Computed values

compound; symmetry; theory; calculated band gap [eV]
BeCuLa3S6; P6_3; HSE06; 2.34
Cs2AgRhCl6; Fm-3m; HSE06; 2.28
PtZrLa; P4/nmm; r²SCAN; 0.00
PbBiSbO6; P312; HSE06; 2.51